Computed values

We ran r2SCAN+SOC on Mn3Se2S4 (space group P3m1) and found that its spin part of the magnetisation is 0.61 T.

We ran r2SCAN+SOC on FrCrN2 (space group Fd-3m) and found that its spin part of the magnetisation is 0.16 T.

When CuMnV4O12 (space group C2) is calculated with r2SCAN+SOC, the spin part of the magnetisation is 0.19 T.

We ran r2SCAN+SOC on Mn5Co3 (space group Cmmm) and found that its spin part of the magnetisation is 1.67 T.

When TiFe2Rh (space group F-43m) is calculated with r2SCAN+SOC, the spin part of the magnetisation is 1.08 T.

When Mn2AuSe4 (space group Fd-3m) is calculated with r2SCAN+SOC, the spin part of the magnetisation is 0.53 T.

When L21 Rh2MnGe is calculated with r2SCAN+SOC, the spin part of the magnetisation is 1.06 T. Experiment gives it a saturation moment per atom of 1.07 μB (L21, spontaneous magnetisation at 4.2 or 5 K).

When WFe2 (space group Fd-3m) is calculated with r2SCAN+SOC, the spin part of the magnetisation is 1.50 T.

We ran r2SCAN+SOC on Co2VSi (space group Fm-3m) and found that its spin part of the magnetisation is 0.78 T.

We ran r2SCAN+SOC on Y4Mg3Fe (space group P4/mmm) and found that its spin part of the magnetisation is 0.07 T.

We ran r2SCAN+SOC on Sc2CoIn (space group P4/mmm) and found that its spin part of the magnetisation is 0.16 T.

When Co4RhPd (space group F-43m) is calculated with r2SCAN+SOC, the spin part of the magnetisation is 1.44 T.